Simulation summary

Bis(ethylcyclopentadienyl)ruthenium adsorbed on a full inhibitor layer of (3-aminopropyl)triethoxysilane (bound by APTES → SiC9H22NO3* + ½ H2; 1.3 per nm²) on bare (0001) face of ruthenium (supercell area of 1.57 nm²) was studied in optB88-vdW//r2SCAN+rVV10 (remark: not checked against measurements), where its molecular adsorption energy (negative if bound) equals -1.17 eV.
RuO4 adsorbed on surface-hydroxylated (-111)-oriented monoclinic HfO2 carrying 2.3 terminally bound and 2.3 bridged OH per nm² (supercell area of 1.31 nm²) was studied in ωB97M-V//r2SCAN+rVV10 (remark: not checked against measurements), where its molecular adsorption energy (negative if bound) equals -1.13 eV.
Within optB88-vdW//r2SCAN+rVV10, the reaction [C5H8N]* + Ru(EtCp)2 → EtCp* + [C5H8N]Ru(EtCp)* (Ru(EtCp)2 = bis(ethylcyclopentadienyl)ruthenium) at a full inhibitor layer of pentanenitrile (bound by BuCN → C5H8N* + ½ H2; 2.8 per nm²), less one molecule per cell, on TiN (100), bare (supercell area of 1.78 nm²) (remark: not checked against measurements; from a constrained structure, not a true saddle; its electronic state is in doubt; the constraint may raise the top) is found to have an ETS − E(separated reactants) of 1.36 eV and a surface reaction barrier starting from the adsorbed state of 2.97 eV.
The reaction MoO2(acac)2 → C10H13MoO6* + H* (by C-H scission; MoO2(acac)2 = bis(acetylacetonato)dioxomolybdenum) at a full inhibitor layer of acetylacetone (enol) (bound by Hacac → C5H7O2* + ½ H2; 2.7 per nm²) on bare (110) face of tungsten (supercell area of 1.48 nm²) was studied in r2SCAN+rVV10, where its C–H distance between the reacting atoms in the transition state equals 1.62 Å, its H–W distance between the reacting atoms in the transition state equals 1.87 Å and its C–W distance between the reacting atoms in the transition state equals 2.52 Å.
Within r2SCAN+rVV10, the reaction Ru(EtCp)* + H2 → RuH* + EtCpH on methylated amorphous SiO2 (a model of SiOCH), with 2.8 Si-CH3 and 1.4 OH per nm², carrying the product of O-H* + Ru(EtCp)(NC4H4) → O-Ru(EtCp)* + pyrrole (supercell area of 1.45 nm²) (remark: not checked against measurements; from a constrained structure, not a true saddle; one patch of a glass that a learned potential made; the reference surface relaxed to a lower form; the slab may have a lower form) is found to have an ETS − E(separated reactants) of 0.50 eV.
The reaction Ru(EtCp)(NC4H4) → C11H12NRu* + H* (by C-H scission; Ru(EtCp)(NC4H4) = (ethylcyclopentadienyl)(pyrrolyl)ruthenium) at a full inhibitor layer of butanethiol (bound by BuSH → C4H9S* + ½ H2; 6.1 per nm²) on bare (111) face of copper (supercell area 1.48 nm², p_gas = 10 Pa) was studied in transition-state theory on rev-vdW-DF2//r2SCAN+rVV10 (remark: not checked against measurements; a surface atom is drawn up, over an unknown barrier; from a constrained structure, not a true saddle; the final products' energy is unknown; with estimated vibrations), where its log₁₀ of the net reaction rate per surface site (s⁻¹) at 150 °C, side reactions ignored equals -50.5, its log₁₀ of the net reaction rate per surface site (s⁻¹) at 250 °C, side reactions ignored equals -41.0 and its log₁₀ of the net reaction rate per surface site (s⁻¹) at 350 °C, side reactions ignored equals -34.4.